Crystal  Space group  Case  Method  Remark  Rigid ΔW_sep per As atom (doped minus pure crystal) [eV]  Maximum traction under rigid separation (estimated at the r2SCAN peak-traction opening) [GPa]  Relative change in maximum cleavage stress with respect to the pristine crystal, estimated at the separation where the r²SCAN traction peaks [%]
Ru  P63/mmc  cleavage through a sheet of As on Ru sites in the (0001) plane, 3.95 As per nm² or 1 per 4 primitive cells of the plane, neutral cell, cut between atomic planes 2.13 Å apart  PBEsol on rescaled r2SCAN geometries  not checked against measurements; may be of another magnetic state  -2.01  34.1  -19.0